DFT (r2SCAN) predicts that BaGe2O5 in #64 has a DOS effective mass of electrons m_de of 0.33 m0, a DOS effective mass m_d* for holes of 4.55 m0, a smallest vertical gap to the next band up among states near the conduction band edge of 0.54 eV, an effective electron mass m_n* in the direction of lowest mass of 0.28 m0, an effective electron mass m_n* in the direction of largest mass of 0.47 m0 and a splitting between the spin-up and spin-down conduction band minima of 0.00 eV.
a calculation of effective masses (r2SCAN on HSE06's structure, without spin-orbit coupling) gives Pb4ZrTi3O12 in I4mm a DOS effective mass of electrons m_de of 3.69 m0, a DOS effective mass m_d* for holes of 1.04 m0, an avg. m_h* of 0.62 m0, a smallest vertical gap to the next band up among states near the conduction band edge of 0.42 eV, an effective electron mass m_n* in the direction of lowest mass of 0.80 m0 and a splitting between the spin-up and spin-down conduction band minima of 0.00 eV.